Computed values

* gaseous FeCpMe(CO)2, name: dicarbonyl(cyclopentadienyl)(methyl)iron: ωB97X-D3(BJ) net atomic charge of iron in the Hirshfeld scheme 0.04 e, q_Hirshfeld(Cp) 0.09 e, q_Hirshfeld(CH₃) -0.14 e, charge per CO ligand (Hirshfeld) 0.00 e
* near-interface O interstitial at Al2SiO5 on GaN(0001), 0.0 Å into the amorphous Al2SiO5 from interface 2, the N face, (000-1), of GaN against Al2SiO5, bonded to 1 Al + 3 Ga at charge +2, bonded to 1 Ga + 2 Si at charge -2: HISS (remark: one site in one model; its depth differs with its charge; the same calculation in HSE06 missed its lab check) effective electron correlation energy, U_eff, of the defect in charge state 0 2.79 eV
* clean NiSi(010) slab (Miller indices referred to the Pnma cell with b shortest), surface Ni atom (bonded to 5 Si, and to I and Ti of the adsorbate; level with the adsorbate-free surface's top heavy atom) beside intact adsorbed TiI4, coverage 0.89 per nm²: r2SCAN ΔSCF on r2SCAN+rVV10 geometries (remark: its lab check passed, but had no case like this; the thin slab distorts; the surface is metastable, as it has a lower form; partly dissociated, with a bond stretched by over 18%; its calibration, in a metal, may not carry over; at best metastable, as a reacted form is lower) E_B(Ni 2p3/2) (E_F = 0, calibrated to one experimental line) 852.71 eV
* Mo2N (space group I41/amd, tetragonal), unsupported 0.85-nm-thick nanosheet with (100) faces, made, 4 atomic layers: RPBE on rescaled r2SCAN geometries (remark: not checked against measurements) excess energy with respect to bulk at 0 K 0.292 eV/atom, excess energy per unit nominal surface area at 0 K 1.64 J m-2
* vertically stacked bilayer of SnSSe over ZrS2 (SnSSe ordered S-Sn-Se from below) in AbC AbC stacking, sites lettered from the bottom, anions in capitals, strained to a common lattice: HSE06-D3(BJ) on r2SCAN+rVV10 geometries (remark: not checked against measurements) electrostatic potential offset between vacuum plateaus (top minus bottom) 280.8 mV
* regular silicon-oxygen bond near the interface of amorphous Al2O3 on amorphous SiO2, 0.4 Å into the amorphous Al2O3 from interface 1, total charge 0, reaction: Si-O + H2O → Si-OH + H-O: hybrid DFT (HSE06) (remark: one path at one site in one model; the molecule starts bonded to another atom; not checked against measurements) forward barrier height 2.59 eV, reaction energy 0.69 eV
* wurtzite GaN (space group P63mc, hexagonal), (F_N–F_N) defect complex, charge +1, spin 1/2, about C1 symmetry, nucleus: F with 2 Ga at 1.94 to 2.02 Å and 1 F at 2.22 Å, part of the defect, 4.18 Å from the atom with the most spin: DD-PBE0 on HSE06 geometries (remark: this charge is never the stable one; rough, as it's sensitive to the k-mesh) isotropic ¹⁹F hyperfine coupling constant 4.66 MHz, axial component b of the fluorine-19 hyperfine interaction (A∥ = a_iso + 2b) 0.77 MHz
* SiH3Cl* → SiH3* + Cl* on CoSi(100) (Co/Si-terminated) with 0.6 nm⁻² of preadsorbed 1,4-diisopropyl-1,4-diazabutadiene, 1.56 nm² cell, iPr-dad: 1,4-diisopropyl-1,4-diazabutadiene: harmonic transition-state theory on RPBE//rev-vdW-DF2 lg(k_rev/s⁻¹) at 300 °C, site-normalised, unit coverages 7.4, log₁₀ of the reaction probability per gas-surface collision at 300 °C, without blocking by the layer -1.8
* unsupported (100) nanosheet comprising 6 cationic layers of orthorhombic Pbcn-Hf0.5Zr0.5O2, indexed on a 4.9 × 5.7 × 5.2 Å cell, Hf and Zr in alternate planes, with 1 × (O replaced by NH) on each face per 30 Å² cell: LDA on r2SCAN+rVV10 geometries (remark: not checked against measurements; it may have no barrier to the lower form; sensitive to the arrangement of H; only metastable) magnitude of the vacuum-level offset between the two faces 0.00 eV
* reaction Ru(PhEt)(chd)* → Ru(PhEt)* + chd* on Ru(10-15) precovered with 11.8 H per nm², 1.69 nm² cell, PhEt: ethylbenzene, chd: 1,3-cyclohexadiene: RPBE//rev-vdW-DF2 (remark: an adsorbate's ring lies on the surface, and has nearly left its metal; the barrier may be far too high, as the top wasn't joined to the reactant; no saddle, as the path falls straight to the products) top of the proposed energy profile, referenced to the adsorbed reactant 0.64 eV
* reaction Ir(Cp)* → Ir(cyclo[CCHCHCHCH])* + H* on Ir(100): rev-vdW-DF2 C–H distance in the transition state, breaking bond 1.51 Å, magnitude of the TS imaginary frequency with the slab atoms held fixed 829 cm-1, net Bader charge on the adsorbate in the activated complex -0.10 e, zero-point energy correction to the forward activation energy -0.21 eV
* amorphous In2O3, In atom (bonded to 6 O; 3.83 Å from the defect) at interstitial H (charge -1; as a hydroxyl; nearest metals In at 2.7 Å, In at 2.8 Å, In at 2.9 Å, In at 3.2 Å and In at 3.7 Å): HSE06 on r2SCAN geometries (remark: such values missed their lab check, which had only other elements; a learned potential made the glass; metals trap two of the electrons, and in HSE06 such forms are almost never as stable as charge +1; the sign means little, as η is near 1) C_Q (e²qQ/h) of ¹¹⁵In 249 MHz
* gas-phase protolysis Rh(hfac)(CO)2 + (CH3)2NNH2 → Rh(CH3N(CH3)NH)(CO)2 + Hhfac, Hhfac: hexafluoroacetylacetone (enol), hfac: hexafluoroacetylacetonate: ωB97M-V//ωB97X-D3(BJ) (remark: this method missed its lab check on activation energies; a lower saddle may exist; one step's saddle wasn't found in DFT) TS enthalpy at 298 K relative to separated reactants (singlet pathway, step 1 of 2) 40.3 kJ/mol
* aminated monoclinic HfO2(001), with 3.8 bridging NH2 and 3.8 bridging OH per nm², then modified (added HCl: 1.9 per nm²), recoil ejection of HfCl from the surface, kick along the outward normal to the group HfCl as a whole with ligands that it shared with its neighbours, which has 6 Hf-O and 1 Cl-Hf bonds to the surface and whose Hf lies 3.18 Å below the highest atom, 1.06 nm² cell at 0 K, one trajectory after a recoil of 25.11 eV, the departing fragment being the kicked atoms with any ligands that hung on them, less any that have broken away: r2SCAN molecular dynamics (remark: may be off, as the trajectory didn't conserve energy well) fragment magnetic moment from atomic-sphere integration, t = 11.8 fs 0.00 μ_B, fragment magnetic moment from atomic-sphere integration, t = 22.3 fs 0.00 μ_B, fragment magnetic moment from atomic-sphere integration, t = 35.8 fs 0.00 μ_B, fragment magnetic moment from atomic-sphere integration, t = 49.3 fs 0.00 μ_B, fragment magnetic moment from atomic-sphere integration, t = 64.3 fs 0.00 μ_B, fragment magnetic moment from atomic-sphere integration, t = 82.3 fs 0.00 μ_B
* amorphous gallium zinc oxide with an atomic Ga:Zn ratio of 1:5, Ga atom (neighbours O at 1.80, 1.85, 1.88 and 1.90 Å; nearest metal Zn at 3.07 Å; 2.41 Å from the defect) at interstitial H (charge +1; as a hydroxyl; nearest metals Ga at 2.4 Å, Zn at 2.4 Å, Zn at 2.5 Å, Ga at 2.6 Å and Zn at 2.7 Å): DFT (r2SCAN) (remark: such values missed their lab check; a learned potential made the glass) nuclear quadrupole coupling constant C_Q of ⁷¹Ga -14.0 MHz, η (EFG) 0.86
* oxygen vacancy (V_O) close to the interface of gallium-terminated GaAs(001) with HfO2, 3.5 Å into the amorphous HfO2 from interface 2, the lower cation-terminated (001) face of GaAs against HfO2, at a site bonded to 2 Hf: HISS (remark: one site in one model; includes a wider rearrangement of the stack; the defect moves or rebonds away from this site; a lower structure may be missing; the same calculation in HSE06 missed its lab check) effective electron correlation energy, U_eff, of the defect in charge state +1 -0.44 eV
* outward diffusion of N at the Si-terminated tetragonal WSi2(112) surface, the most weakly bound atom of an adsorbed layer of 9.7 N atoms/nm² (8 per cell), with the others left on the surface, from its most stable site up to 2.15 Å deep to that on the surface: rev-vdW-DF2 + harmonic transition-state theory (remark: not checked against measurements; the layer reconstructs the surface, and other reconstructions may be lower; the highest saddle may be that of a move along the surface) decimal logarithm of the rate constant k in reciprocal seconds at 200 °C 1.3, decimal logarithm of the rate constant k in reciprocal seconds at 300 °C 3.4, decimal logarithm of the rate constant k in reciprocal seconds at 400 °C 4.9
* H-terminated diamond(111) with one H per top C atom, etch step (*C)3CH + O(g) → (*C)3C• + OH(g) (O• taking H), 0.88 nm² cell: RPBE//r2SCAN+rVV10 (remark: not checked against measurements; the gas has taken charge in one state, which semilocal DFT tends to put too low) adsorption energy of the reactant in the initial state, negative when bound -0.42 eV
* gas-phase protolysis Ni(CH2CHCH2)Cp + H2O2 → Ni(OOH)Cp + CH3CHCH2: ωB97M-V//ωB97X-D3(BJ) (remark: this method missed its lab check on activation energies) activation enthalpy ΔH‡ at 298 K for the triplet pathway from isolated reactants 59.1 kJ/mol
* zinc blende ZnO co-doped with 16.7% Na and 16.7% Y on the cation sites, stress-free, one quasi-random Zn32Na8Y8O48 cell: r2SCAN+rVV10 V/N_cation 25.96 Å^3
* Mg-doped polar orthorhombic ZrO2 (Pca2₁) with Mg on 6.25% of cation sites and charge-compensating vacancies on 3.12% of O sites, (111) film at 0% biaxial strain, one quasi-random Zr30Mg2O62 cell, lowest unconstrained path found for polarization reversal in 32 formula units: HSE06 on r2SCAN+rVV10 geometries (remark: not checked against measurements) energy barrier for polarization reversal 12.5 meV per formula unit
* amorphous Y2Si2O7, one Ar atom, at one cell's bottleneck, in a ring of 2 Y, 3 Si and 5 O atoms, centred 1.6 Å from the nearest atom of the undisturbed glass, closest contact Ar to O 2.55 Å, at the transition state: r2SCAN+rVV10 (remark: a learned potential made the glass; bonds of the glass change; a lower path may be missing) rigid-host harmonic ω_max of the guest 290 cm-1, harmonic wavenumber ν̃ of the 2nd highest guest mode in a rigid glass matrix 240 cm-1
* InGaZnO4 (space group P2/m), Al on Ga's site next to interstitial O, Ga and Zn ordered in rows, charge -2, C1 symmetry, local vibrational mode: the 2nd highest of 3 found about its light atoms: DFT (r2SCAN) (remark: its lab check passed, but had no case like this; the structure may be metastable in r2SCAN; may lie within the host's longitudinal optical band) harmonic vibrational frequency 715 cm-1, harmonic LVM frequency with one ¹⁶O located 1.80 Å from the defect Al replaced by ¹⁸O 709 cm-1
* amorphous In-Ga-Zn-O (In:Ga:Zn = 2:3:1), O atom (bonded to 2 In and 1 Ga; to 1 In and 2 Ga without the defect; 2.04 Å from the defect) at an O vacancy (charge +2; the missing O was bonded to 4 In; nearest metals In at 2.0 Å, In at 2.3 Å, In at 2.3 Å, In at 2.4 Å and Ga at 3.8 Å): HSE06 on r2SCAN geometries (remark: such values missed their lab check; a learned potential made the glass; includes a lasting rearrangement of the glass) oxygen-17 quadrupolar coupling C_Q 4.57 MHz